First-principles data

Q: What does r2SCAN+rVV10 give for the reaction Si-Si + H2 → Si-H + H-Si of one molecule with one Si-Si bond in silicon-rich amorphous SiN:H network in which H makes up 13% of the atoms (Si52N56H16 cell) (at one 2.37 Å bond picked for a low product, with the attacked Si bonded to 3 N and 1 Si, and the leaving Si to 3 N and 1 Si at angles of 98°, 98° and 117° to the bond, at the transition state) (remark: the glass is a bond-switching model; the highest of 2 saddles)?
A: The imaginary-mode wavenumber with the rest of the host held rigid is 451 1/cm, the distance of the leaving Si from the Si under attack is 2.37 Å, the distance from the molecule-derived attacking H to the attacked Si site is 3.29 Å, the attacking hydrogen–transferred hydrogen separation is 0.75 Å and the Si···H distance (leaving atom to transferred atom) is 1.89 Å.

Task: estimate the r2SCAN+rVV10 result for the reaction Hf-O + CH3OH → Hf-OCH3 + H-O of one molecule with one Hf-O bond in a-HfSiO4 (saddle-point configuration, typical Hf–O bond 2.19 Å, attacked Hf with 7 O, leaving O bonded to 1 Si and 2 Hf, angles to the bond 87° and 136°) (remark: a learned potential made the glass; other bonds change too; the attacked bond doesn't fully break).
Answer: imaginary-mode wavenumber with the rest of the host held rigid 1404 1/cm, d(Hf–O) between the attacked and leaving atoms 2.39 Å, distance between the attacked Hf and the O of the molecule 2.18 Å, O–H distance (O from the molecule, H the transferred atom) 1.31 Å and O···H distance (leaving atom to transferred atom) 1.27 Å

Task: estimate the r2SCAN+rVV10 result for the reaction Si-N + H2S → Si-SH + H-N of one molecule with one Si-N bond in a-Si2N2O (at one 1.69 Å bond picked as typical, with the attacked Si bonded to 3 N and 1 O, and the leaving N to 3 Si at angles of 121° and 139° to the bond, at the transition state) (remark: a learned potential made the glass; other bonds change too; the attacked bond doesn't fully break).
Answer: imaginary-mode wavenumber with the rest of the host held rigid 1099 1/cm, d(Si–N) between the attacked and leaving atoms 1.78 Å, distance between the attacked Si and the S of the molecule 2.38 Å, S–H distance (S from the molecule, H the transferred atom) 1.52 Å and N···H distance (leaving atom to transferred atom) 1.49 Å

Task: estimate the r2SCAN+rVV10 result for the reaction Ga-O + H2 → Ga-H + H-O of one molecule with one Ga-O bond in amorphous Ga2O3 (at one 1.84 Å bond picked as typical, with the attacked Ga bonded to 5 O, and the leaving O to 3 Ga at angles of 99° and 129° to the bond, at the transition state) (remark: a learned potential made the glass; other bonds change too; reducing the cations instead may be far more favourable; the attacked bond doesn't fully break).
Answer: imaginary-mode wavenumber with the rest of the host held rigid 855 1/cm, d(Ga–O) between the attacked and leaving atoms 2.37 Å, distance from the molecule-derived attacking H to the attacked Ga site 1.77 Å, attacking hydrogen–transferred hydrogen separation 0.99 Å and O···H distance (leaving atom to transferred atom) 1.24 Å

Task: estimate the r2SCAN+rVV10 result for the reaction W-O + HCl → W-Cl + H-O of one molecule with one W-O bond in a-WO3 (at the top of the reaction barrier for one typical 1.81 Å bond, first shell of attacked W: 4 O, of departing O: 2 W, starting angle at O 124°) (remark: a learned potential made the glass; its cells are open ones, with large voids; the attacked bond doesn't fully break).
Answer: imaginary-mode wavenumber with the rest of the host held rigid 737 1/cm, d(W–O) between the attacked and leaving atoms 1.93 Å, distance between the attacked W and the Cl of the molecule 2.65 Å, Cl–H distance (Cl from the molecule, H the transferred atom) 1.50 Å and O···H distance (leaving atom to transferred atom) 1.26 Å

Q: What does r2SCAN+rVV10 give for the reaction Si-H + H2S → Si-SH + H2 of one molecule with one Si-H bond in hydrogenated amorphous silicon, with 10% H (modelled as H12Si108) (at one 1.5 Å bond picked as typical, with the attacked Si bonded to 1 H and 3 Si, and the leaving H to 1 Si, at the transition state) (remark: a learned potential made the glass)?
A: The imaginary-mode wavenumber with the rest of the host held rigid is 665 1/cm, the d(Si–H) between the attacked and leaving atoms is 1.78 Å, the distance between the attacked Si and the S of the molecule is 2.69 Å, the S–H distance (S from the molecule, H the transferred atom) is 1.89 Å and the distance between the leaving H and the transferred H is 0.88 Å.

Task: estimate the r2SCAN+rVV10 result for the reaction Si-H + HBr → Si-Br + H2 of one molecule with one Si-H bond in hydrogenated amorphous silicon carbonitride (SiCN:H) with 21% H (modelled as Si46N32C26H28) (at one 1.49 Å bond picked for a low transition state, with the attacked Si bonded to 1 H and 3 C, and the leaving H to 1 Si, at the transition state) (remark: the glass is a bond-switching model).
Answer: imaginary-mode wavenumber with the rest of the host held rigid 433 1/cm, d(Si–H) between the attacked and leaving atoms 1.80 Å, distance between the attacked Si and the Br of the molecule 3.21 Å, Br–H distance (Br from the molecule, H the transferred atom) 1.96 Å and distance between the leaving H and the transferred H 0.84 Å

Task: estimate the r2SCAN+rVV10 result for the reaction Hf-O + NH3 → Hf-NH2 + H-O of one molecule with one Hf-O bond in a-Hf2Si2O5N2 (at one 2.33 Å bond picked as typical, with the attacked Hf bonded to 5 O and 2 N, and the leaving O to 1 Si and 2 Hf at angles of 87° and 108° to the bond, at the transition state) (remark: a learned potential made the glass; other bonds change too; the attacked bond doesn't fully break).
Answer: imaginary-mode wavenumber with the rest of the host held rigid 433 1/cm, d(Hf–O) between the attacked and leaving atoms 2.82 Å, distance between the attacked Hf and the N of the molecule 2.28 Å, N–H distance (N from the molecule, H the transferred atom) 1.44 Å and O···H distance (leaving atom to transferred atom) 1.07 Å

Q: What does r2SCAN+rVV10 give for the reaction Si-O + H2 → Si-H + H-O of one molecule with one Si-O bond in amorphous SiOₓ with x = 1.75 (modelled as Si40O70) (at one 1.65 Å bond picked for a low transition state, with the attacked Si bonded to 3 O and 1 Si, and the leaving O to 2 Si at an angle of 135° to the bond, at the transition state) (remark: the glass is a bond-switching model)?
A: The imaginary-mode wavenumber with the rest of the host held rigid is 1126 1/cm, the d(Si–O) between the attacked and leaving atoms is 1.87 Å, the distance from the molecule-derived attacking H to the attacked Si site is 1.73 Å, the attacking hydrogen–transferred hydrogen separation is 1.17 Å and the O···H distance (leaving atom to transferred atom) is 1.12 Å.

Task: estimate the r2SCAN+rVV10 result for the reaction Se-Se + H2S → Se-SH + H-Se of one molecule with one Se-Se bond in a-GeSe2 (at one 2.36 Å bond picked as typical, with the attacked Se bonded to 1 Ge and 1 Se, and the leaving Se to 1 Se and 1 Ge at an angle of 101° to the bond, at the transition state) (remark: a learned potential made the glass; other bonds change too; the highest of 2 saddles; a higher saddle may lie on the way).
Answer: imaginary-mode wavenumber with the rest of the host held rigid 59 1/cm, distance of the leaving Se from the Se under attack 2.42 Å, distance between the attacked Se and the S of the molecule 3.39 Å, S–H distance (S from the molecule, H the transferred atom) 5.48 Å and Se···H distance (leaving atom to transferred atom) 1.48 Å